DFT results

With r2SCAN, we obtain for V12MnGe3 (Pmmm) a density of states at the Fermi energy of 0.82 per eV per atom.

Calculations on the Ca-Rh compound Ca12Rh5 (I4/m) with r2SCAN yield a density of states at the Fermi energy of 0.33 per eV per atom.

With r2SCAN, we obtain for La2Au3Zn5 (Ibam) a density of states at the Fermi energy of 0.52 per eV per atom.

Calculations on U3Fe2Si7 (uranium iron silicide) (Cmmm) with r2SCAN yield a density of states at the Fermi energy of 0.40 per eV per atom.

Calculations on ScMg2Pd9 (P4/mmm) with r2SCAN yield a density of states at the Fermi energy of 0.96 per eV per atom.

With r2SCAN, we obtain for the Fe-Ni-Pt compound Fe5NiPt6 (Cmmm) a density of states at the Fermi energy of 0.46 per eV per atom.

Calculations on the Y-Pd-Pt compound Y8Pd2Pt (C2/m) with r2SCAN yield a density of states at the Fermi energy of 0.90 per eV per atom.

Calculations on V4GeAsN2 (P-6m2) with r2SCAN yield a density of states at the Fermi energy of 0.60 per eV per atom.

With r2SCAN, we obtain for LaNi2Al3 (Cmcm) a density of states at the Fermi energy of 0.42 per eV per atom.

With r2SCAN, we obtain for Ca2ZnSi (calcium zinc silicide) (P21/m) a density of states at the Fermi energy of 0.12 per eV per atom.

Calculations on the Ta-Co-Zn compound TaCo3Zn2 (Cmmm) with r2SCAN yield a density of states at the Fermi energy of 0.30 per eV per atom.

With r2SCAN, we obtain for Pd7Sb3 (palladium antimonide) (C2/m) a density of states at the Fermi energy of 0.44 per eV per atom.